{"formula": "β-Si3N4(0001) with mixed NH2 (6.0 per nm²) and NH (6.0 per nm²) termination", "case": "reaction N-AlEt2* + NH3 → N-AlEt(NH2)* + C2H6 (co-reactant's ligand exchange; following N-H* + AlEt3 → N-AlEt2* + C2H6; the grafted Al is bonded to one N and two NH2 of the surface), 1.50 nm² surface cell", "xc": "transition-state theory on rev-vdW-DF2//r2SCAN+rVV10", "remark": "r2SCAN+rVV10 missed its lab check on barriers; a higher saddle may lie on the way; a lower path may exist", "log10(k/s⁻¹) from the adsorbed state at 300 °C": -2.4, "log10(k/s⁻¹) from the adsorbed state at 400 °C": -0.3}
{"formula": "amorphous oxide with a metal composition of In:Ga:Zn = 1:4:1", "case": "Ga atom (with a share of the trapped electrons; neighbours O at 1.84, 1.86 and 1.92 Å; nearest metal In at 2.59 Å; 2.91 Å from the defect) at an O vacancy holding one H (charge -1; as H on metal; the missing O was bonded to 3 Ga; nearest metals Ga at 1.8 Å, Ga at 2.0 Å, Ga at 2.3 Å, In at 2.8 Å and Ga at 2.9 Å)", "xc": "DFT-r2SCAN", "remark": "not checked against measurements; a learned potential made the glass; metals trap two of the electrons, and in HSE06 such forms are almost never as stable as charge +1; includes a lasting rearrangement of the glass; without the cell's charged background, about 0.2 eV higher per unit of positive charge; with the core hole its sign may differ", "Ga 1s binding energy shift in the initial-state approximation, relative to the Ga mean in the pristine film [eV]": 0.14, "initial-state ΔBE(Ga 1s) vs. the same atom without the defect [eV]": -0.09}
{"formula": "a Si dangling bond (backed by three O) near the interface of SiO2 on Si0.75Ge0.25(001) strained to Si", "case": "3.6 Å into the amorphous SiO2 from interface 2, Fermi level at the VBM of Si0.75Ge0.25, against H2 molecules", "xc": "HISS", "remark": "one site in one model; not checked against measurements", "ΔE_f (q = +1) from the H-terminated site [eV]": 2.03, "ΔE_f (q = 0) from the H-terminated site [eV]": 2.04, "ΔE_f (q = -1) from the H-terminated site [eV]": 4.04}
{"formula": "clean Si(001)-2×1", "case": "band of the bend of SiH bonded to C and two Si (mixed with the C-Si stretch of SiH3 bonded to C; skeletal bend at C bonded to four Si; the higher in wavenumber of 2 such; one mode per cell) at the reacting site after the step SiH4(g) → SiH3* + H* (at the two atoms of one dimer (bare Si and bare C)), 2.4 nm² cell", "xc": "r2SCAN+rVV10", "remark": "the structure has an imaginary mode, so may not be a minimum; the product may have lower forms", "assigned motion's contribution to the vibrational band [%]": 39}
{"formula": "CH3CHC(O)CHCHC + O → CH2CHC(O)CHCHC + OH reaction with all species adsorbed on Rh(211)", "xc": "r2SCAN+rVV10//rev-vdW-DF2", "remark": "the same calculation in rev-vdW-DF2 missed its lab check; the slab's lower magnetic state isn't used", "ΔE‡ from the separately adsorbed reactants [eV]": 1.25}
{"formula": "amorphous InGaZnO4", "case": "O atom (bonded to 1 In, 1 Ga and 1 Zn; 3.67 Å from the defect) at interstitial H (charge -1; as a hydroxyl; nearest metals Ga at 2.5 Å, Ga at 2.7 Å, In at 2.8 Å, Ga at 3.2 Å and Zn at 3.2 Å)", "xc": "LAK on r2SCAN geometries", "remark": "such values missed their lab check; a learned potential made the glass; it may ionize in a larger cell; metals trap two of the electrons, and in HSE06 such forms are almost never as stable as charge +1; includes a lasting rearrangement of the glass", "NQCC C_Q for ¹⁷O [MHz]": 5.00}
{"formula": "the reaction CH3CHC* → CH2CHC* + H* on Al-terminated γ-TiAl(110)", "xc": "optB88-vdW//rev-vdW-DF2", "remark": "the same calculation in rev-vdW-DF2 missed its lab check", "activation energy from the adsorbed reactant [eV]": 1.15}
{"formula": "clean (0001) surface of cobalt", "case": "reaction [C5H14NSi]* + Ru(EtCp)2 → EtCp* + [C5H14NSi]Ru(EtCp)* (Ru(EtCp)2 = bis(ethylcyclopentadienyl)ruthenium) at a full inhibitor layer of (dimethylamino)trimethylsilane (bound by SiMe3(NMe2) → SiC5H14N* + ½ H2; 2.0 per nm²), less one molecule per cell,, 1.47 nm² supercell", "xc": "r2SCAN+rVV10", "remark": "not checked against measurements; from a constrained structure, not a true saddle", "transition-state energy referenced to the reactants at infinite separation [eV]": 2.85, "energy barrier with respect to the adsorbed state [eV]": 4.13}
{"formula": "H-terminated Si(001)-(2×1) with a subsurface C neighbour (one atom, just below the reaction site)", "case": "reaction SiH4(g) + H* → SiH3* + H2(g) (exchange with a surface group; the molecule's Si atom gives one of its own H atoms to the leaving group, and takes the surface's) at a surface Si atom, 2.36 nm² surface cell", "xc": "ωB97M-V//r2SCAN+rVV10", "remark": "not checked against measurements", "activation energy with respect to the adsorbed reactant [eV]": 2.52, "apparent barrier referenced to separated reactants [eV]": 2.24, "reverse barrier from the adsorbed products [eV]": 2.36, "overall energy barrier including desorption (largest rise from any state to a later one) [eV]": 2.52}
{"formula": "the reaction Al(CH3)2Br* → Al(CH3)2* + Br* on Al-terminated Al3Ti(110)", "xc": "optB88-vdW//rev-vdW-DF2", "remark": "the same calculation in rev-vdW-DF2 missed its lab check; only an estimate, as no saddle converged; the top lies below the separated reactants or products", "transition-state energy relative to the gas-phase reactant [eV]": -1.21}
{"formula": "sixfold-coordinated site on GaF3(01-12)", "case": "reaction GaCl* + F* + HCl(g) → GaCl2* + HF(g) at a top Ga atom (originally bonded to 6 F), 2.01 nm² surface cell", "xc": "HSE06-D3(BJ)//r2SCAN+rVV10", "remark": "not checked against measurements; a state may be metastable", "reaction energy of ligand uptake [eV]": 0.13}
{"formula": "amorphous In-Ga-Zn oxide (In:Ga:Zn = 10:1:1)", "case": "In atom (neighbours O at 2.08, 2.10, 2.19, 2.19 and 2.20 Å; nearest metal Ga at 3.08 Å; 1.92 Å from the defect) at an O vacancy (charge +2; the missing O was bonded to 3 In; nearest metals In at 1.9 Å, In at 2.2 Å, In at 2.6 Å, In at 3.5 Å and In at 3.7 Å)", "xc": "r2SCAN ΔSCF", "remark": "not checked against measurements; a learned potential made the glass; the structure isn't a minimum in HSE06; includes a lasting rearrangement of the glass; without the cell's charged background, about 0.2 eV higher per unit of positive charge", "XPS chemical shift ΔE_b of the In 3d level relative to its mean in the defect-free film [eV]": 0.19}